Simulation summary

HSE06+D3 run on AgCuHgSiSe4 (I-4) finished: formation enthalpy = -0.34 eV per atom